crystal; space group; case; method; remark; result
Ag1 Au7 Cu1 Sn3; Imm2; -; hybrid DFT (HSE06); -; formation energy from the elements -0.03 eV atom⁻¹
H1 Li1 Se1 Zn1; R-3m; -; PBEsol+D3(BJ); doubtful: it relaxed to a cell whose proportions differ from the given one's by over 8%; electron effective mass 0.37 m_0
Bi4 Mg1 O8; P-1; -; r2SCAN+D3(BJ); -; formation energy from the elements -1.48 eV atom⁻¹
Bi2 O6 Sn1 Sr1; R3; -0.8% biaxial strain in the (10-10) plane; hybrid DFT (HSE06); -; atomic volume 16.9 Å³/atom